Simulation summary

* ordered In0.25Ga0.75Te (P3m1), +0.5% [1-100] uniaxial strain: PBE+D3(BJ) cell parameter a 4.153 Å, unit-cell edge length c 33.45 Å, mass density 5.565 g/cm³, mean NN distance 2.629 Å, minimum first-shell distance around Ga 2.444 Å, distance from gallium to the furthest atom in its first coordination sphere 2.708 Å
* AlScBi2O6 (P4/mmm): GGA-PBEsol cell parameter a 3.922 Å, unit-cell edge length c 7.700 Å, mass density 8.216 g/cm³, mean NN distance 2.061 Å
* CsCl-type CsAu (Pm-3m), at 4 GPa: r²SCAN cell parameter a 4.032 Å, mass density 8.359 g/cm³, mean NN distance 3.492 Å, minimum first-shell distance around Au 3.492 Å, distance from gold to the furthest atom in its first coordination sphere 3.492 Å, volumetric strain -16.47 %; vs experiment: CsAu (CsCl type, Pm-3m) at ambient pressure: a = 4.263 Å, density 7.065 g/cm³
* ordered W0.875Mo0.125 (P-4m2): r²SCAN cell parameter a 5.065 Å, unit-cell edge length c 5.042 Å, mass density 17.75 g/cm³, mean NN distance 2.601 Å, minimum first-shell distance around Mo 2.521 Å, distance from molybdenum to the furthest atom in its first coordination sphere 3.101 Å
* ordered WS1.5Se0.5 (Cm), -1% [010] uniaxial strain: PBE+D3(BJ) cell parameter a 12.45 Å, lattice parameter b 3.156 Å, unit-cell edge length c 11.05 Å, mass density 8.399 g/cm³, mean NN distance 2.424 Å, minimum first-shell distance around Se 2.527 Å
* WNbS3Te (P3m1), biaxially strained by -3% in the (0001) plane: PBE+D3(BJ) cell parameter a 3.132 Å, unit-cell edge length c 12.97 Å, mass density 7.546 g/cm³, mean NN distance 2.493 Å, minimum first-shell distance around Te 2.894 Å, distance from tellurium to the furthest atom in its first coordination sphere 2.894 Å
* Cr4CoMnO8 (F-43m): PBE+U cell parameter a 8.530 Å
* ZnO (P63mc): GGA-PBE cell parameter a 3.270 Å, unit-cell edge length c 15.96 Å, mass density 5.486 g/cm³, mean NN distance 1.999 Å; vs experiment: ZnO (zincite, P63mc): density 5.68 g/cm³ (from specific gravity)
* Sr2LuMn3O7 (Pmmm): PBE+U cell parameter a 3.788 Å, lattice parameter b 4.003 Å, unit-cell edge length c 11.67 Å
* ordered In0.5Al0.5P0.5Sb0.5 (P3m1), biaxially strained by +0.75% in the (11-20) plane: GGA-PBEsol cell parameter a 4.266 Å, unit-cell edge length c 7.019 Å, mass density 4.449 g/cm³, mean NN distance 2.499 Å, minimum first-shell distance around Sb 2.641 Å, distance from antimony to the furthest atom in its first coordination sphere 2.830 Å
* ordered Mg0.5Zn0.5SnO3 (R3), biaxially strained by -2% in the (0001) plane: GGA-PBEsol cell parameter a 5.186 Å, unit-cell edge length c 14.34 Å, mass density 6.312 g/cm³, mean NN distance 2.019 Å, minimum first-shell distance around Zn 2.014 Å, distance from zinc to the furthest atom in its first coordination sphere 2.014 Å
* AlLaO3 (I4/mcm), -1% [001] uniaxial strain: GGA-PBE cell parameter a 5.412 Å, unit-cell edge length c 7.607 Å, mass density 6.376 g/cm³, mean NN distance 2.039 Å, minimum first-shell distance around O 1.902 Å, distance from oxygen to the furthest atom in its first coordination sphere 1.929 Å; vs experiment: unstrained AlLaO3 (perovskite, R-3c): density 6.532 g/cm³ (from unit-cell volume)
* SnRe2WTe8 (Pm): PBE+D3(BJ) cell parameter a 6.265 Å, lattice parameter b 3.486 Å, unit-cell edge length c 13.96 Å, mass density 9.245 g/cm³, mean NN distance 2.750 Å, lattice angle β of the conventional cell 93.17 degrees
* ZnGeN2 (R3m), biaxially strained by +1.6% in the (0001) plane: DFT-LDA cell parameter a 3.208 Å, unit-cell edge length c 15.47 Å, mass density 6.001 g/cm³, mean NN distance 1.872 Å, minimum first-shell distance around Ge 1.776 Å, distance from germanium to the furthest atom in its first coordination sphere 1.976 Å
* ordered In0.5Al0.5N (P3m1): DFT-LDA cell parameter a 3.285 Å, unit-cell edge length c 10.77 Å, mass density 5.604 g/cm³, mean NN distance 1.955 Å
* CuAu-I ordered In0.5Ga0.5As (P-4m2), external pressure of 4.5 GPa: GGA-PBEsol cell parameter a 4.059 Å, unit-cell edge length c 5.781 Å, mass density 5.829 g/cm³, mean NN distance 2.459 Å, minimum first-shell distance around As 2.424 Å, distance from arsenic to the furthest atom in its first coordination sphere 2.562 Å